GaAl4As5 (space group Imm2) / PBE+D3(BJ) (remark: doubtful) / m_e* 0.33 m0
ordered PbZr₀.₅Ti₀.₅O₃ (space group P4/mmm, tetragonal), P = 6 GPa / DFT (PBE) (remark: doubtful) / m_e* 0.77 m0
spinel disodium molybdate / PBEsol+U (remark: doubtful) / m_e* 4.61 m0
titanium(IV) oxide(B), under uniaxial strain of +3.6% in the [010] direction / GLLB-SC / m_e* 3.18 m0; vs experiment: unstrained TiO2 (anatase, I41/amd): electron mass 1 m_e (smallest effective mass, slightly oxygen-deficient)
Hf₂SnO₆ (space group P3̄m1, trigonal) / LDA (VWN) / m_e* 0.60 m0
Sr2TiSnO6 (space group I4/m) / DFT (LDA) / m_e* 0.58 m0
magnesium monoxide / PBEsol+D3(BJ) / m_e* 0.35 m0
PbSrTi₂O₆ (space group Fm3̄m, cubic) / DFT (PBE) / m_e* 0.65 m0
GaAl6N7 (space group R3m), -1.5% biaxial strain in the (0001) plane / r²SCAN+D3(BJ) / m_e* 0.38 m0
chalcopyrite ZnGeP2 (space group I-42d) / GLLB-SC / m_e* 0.38 m0
ordered AlP₀.₆₂₅As₀.₃₇₅ (space group Pm, monoclinic) / PBE+D3(BJ) (remark: doubtful) / m_e* 0.32 m0
WMoS4 (space group P-6m2), +1.5% biaxial strain in the (0001) plane / DFT (PBE) / m_e* 0.65 m0
forsterite (Mg2SiO4) (space group Pnma), -1.6% uniaxial strain along [100] / DFT (PBEsol) / m_e* 0.41 m0
Li₂Sn₂O₅ (space group Ccc2, orthorhombic) / DFT (PBEsol) / m_e* 0.41 m0
alpha-cristobalite-like CO2 (space group P41212) / DFT (PBEsol) / m_e* 0.92 m0
ScCdInO₄ (space group R3m, rhombohedral), -3% equibiaxial strain in (112̄0), other strain components zero / DFT (PBEsol) / m_e* 0.29 m0